Simulation summary

PBEsol run on CSi3 (P-4m2) finished: lattice constant a = 3.411 Å, c-axis lattice parameter = 5.020 Å, calculated density = 2.736 g/cm^3, mean nearest-neighbor separation = 2.053 Å, C–neighbour distance averaged over the 4 closest atoms = 1.978 Å